First-principles data

Compound  Space group  Case  Method  Remark  Result  expt.
CaV4O10  Pm  Ti substituting for V (site 2 of 4), 1 in 8  HSE06  -  near-Fermi-level density of states (DOS, window half-width ≈ 0.4 eV) 0.077 states/eV per atom; DOS spin polarization near EF 1.38 %; total magnetization of the cell 0.724 μB; maximum local spin moment 0.720 μB  -
RuSeTe  P213  neutral ruthenium on the tellurium site (RuTe), 24-atom cell  DD-RSH-CAM  -  calculated largest Eg near the Fermi energy 1.170 eV; calculated gap between the highest occupied and lowest unoccupied levels 1.170 eV; total magnetization of the cell 2 μB; maximum local spin moment 1.712 μB  -
Hf2CSb  P63/mmc  neutral hafnium vacancy defect (VHf), 32-atom cell  HISS  -  near-Fermi-level density of states (DOS, window half-width ≈ 0.4 eV) 0.377 states/eV per atom  -
Al3InP2As2  P-4m2  neutral arsenic on the aluminum site (AsAl) (next to 2 As and 2 P), 32-atom cell, from the pure elements  PET-OMat-S (machine-learned potential)  -  defect formation enthalpy ΔHf 2.20 eV  -
Ni3Pd2Fe2Mn3  P4mm  -  EV93  -  near-Fermi-level density of states (DOS, window half-width ≈ 0.4 eV) 0.683 states/eV per atom; DOS spin polarization near EF -44.51 %; maximum local spin moment 3.629 μB  -
Ag3ZnIn3  P63/mmc  -  PET-OMAD-S (machine-learned potential)  doubtful: the cell is unstable against strain in DFT  elastic stiffness coefficient c44 13.21 GPa; Poisson's ratio (Voigt–Reuss–Hill average) 0.438; longitudinal wave velocity of the polycrystalline aggregate 3.025 km s⁻¹; isotropic aggregate VS 1.006 km s⁻¹; Debye temperature from elastic constants 126.2 K  -
Sc5Se4  I4/m  tellurium atom occupying a selenium lattice site (TeSe), 1 in 12  BEEF-vdW  doubtful: it includes the strain energy of another functional's geometry  ΔE_sub 0.88 eV  -
MoNb2Hf  F-43m  -  r2SCAN  -  near-Fermi-level density of states (DOS, window half-width ≈ 0.4 eV) 1.355 states/eV per atom  -
HfSn2SiO6  R3  nanosheet, 4 layers  optB88-vdW  -  calculated lowest direct band-gap energy E_dir 2.975 eV  -
Y2CuAl3  Cm  (010) surface, 11.1 Å film  r2SCAN  -  γ_surf 1.41 J/m^2  -
CaZr4Zn5  P4/mmm  (110) surface, 9.5 Å film  vdW-DF-C09  -  near-Fermi-level density of states (DOS, window half-width ≈ 0.2 eV) 0.896 states/eV per atom  -
Pb2GeBr6  P-31m  antimony atom occupying a lead lattice site (SbPb), 1 in 6  MS-B86bl  doubtful: it includes the strain energy of another functional's geometry  ΔE_sub 2.53 eV  -
Hf2PbC  P63/mmc  (11-20) surface, 5.0 Å film  EV93  -  near-Fermi-level density of states (DOS, window half-width ≈ 0.2 eV) 0.660 states/eV per atom  -
IrHfGe  Pnma  neutral iridium self-interstitial (Ir(i)), 24-atom cell, from the pure elements  HSE06  doubtful: it includes the strain energy of another functional's geometry  defect formation enthalpy ΔHf 4.00 eV  -
WTe2  -  selenium atom occupying a tellurium lattice site (SeTe) in a sheet, 7.14% Se  LDA  -  calculated largest Eg near the Fermi energy 1.138 eV; calculated gap between the highest occupied and lowest unoccupied levels 1.138 eV  -
Ni3Ta  Pm-3n  titanium atom occupying a tantalum lattice site (TiTa), 1 in 8  LDA  -  near-Fermi-level density of states (DOS, window half-width ≈ 0.4 eV) 0.878 states/eV per atom  -
Co3Si  I4/mcm  (101) surface, 4.0 Å film  HSE06  -  calculated VBM–CBM gap 0.00 eV  bulk Co3Si (phase not stated): band gap 0 eV (metallic, no gap)
KAg3ZrSe4  P-43m  -  PBEsol  -  calculated largest Eg near the Fermi energy 1.100 eV; calculated gap between the highest occupied and lowest unoccupied levels 1.100 eV  -
TaNi14Ga  P4/mmm  neutral Ni vacancy (site 3 of 5), 32-atom cell  PBEsol  -  near-Fermi-level density of states (DOS, window half-width ≈ 0.4 eV) 1.334 states/eV per atom; DOS spin polarization near EF -36.96 %; total magnetization of the cell 9.034 μB; maximum local spin moment 0.724 μB  -
MnBaP2Se8  P-3  silicon atom occupying a phosphorus lattice site (SiP), 1 in 6  Hartree-Fock  -  total magnetization of the cell 8 μB; maximum local spin moment 4.614 μB  -
CdCuCsS2  Cmme  -  r2SCAN  -  Debye temperature from elastic constants 160.1 K  -
Al6Ni2CoRu3  Amm2  silver atom occupying a ruthenium lattice site (AgRu) (next to 8 Al, 2 Co, 1 Ni and 3 Ru), 1 in 6  r2SCAN  -  ΔE_sub 1.60 eV  -
Ti4AlSb  -  (110) film, about 10 Å thick (on the ordered crystal's own axes), with Sc for the outermost Ti  PBEsol  -  net magnetization 0.04 μB per atom  -
HfCs2BrCl4I  I4mm  -  HSE06  -  hole effective mass (harmonic mean over directions) 1.172 m_0; E_mix (ref. Cs2HfBr5I and Cs2HfCl5I, both I4mm) -0.379 meV per atom  -
ZnPt2Sc  P63/mmc  -  optB88-vdW  -  near-Fermi-level density of states (DOS, window half-width ≈ 0.4 eV) 0.414 states/eV per atom  -
Ga3InZn  P1  silver atom occupying a zinc lattice site (AgZn), 1 in 5  PBEsol  -  ΔE_sub -0.16 eV  -
Ni2LiCo6Zr6  Immm  -  r2SCAN  -  near-Fermi-level density of states (DOS, window half-width ≈ 0.4 eV) 0.937 states/eV per atom; E_mix (ref. Zr2Co2Li and Zr2Co2Ni, both Immm) -1.309 meV per atom  -
Sn5Ge4Si3  Cm  neutral silicon on the tin site (SiSn) (next to 1 Ge, 1 Si and 2 Sn), 36-atom cell, from the pure elements  r2SCAN+SOC  doubtful: it includes the strain energy of another functional's geometry  defect formation enthalpy ΔHf -0.33 eV  -
YCaPTe  R3m  -  PBEsol  -  bulk modulus B0 60 GPa  -
FeSc3Si3  C2/m  tantalum atom occupying a scandium lattice site (TaSc) (10-fold site), 1 in 18  optB88-vdW  doubtful: it includes the strain energy of another functional's geometry  ΔE_sub 0.87 eV  -
Pd3Co5(11-20) slab  P3m1  6.5 Å film  BEEF-vdW  doubtful: it includes the strain energy of another functional's geometry  γ_surf 1.80 J/m^2  -
Mo5W6Nb  Immm  -  BEEF-vdW  -  near-Fermi-level density of states (DOS, window half-width ≈ 0.4 eV) 0.496 states/eV per atom  -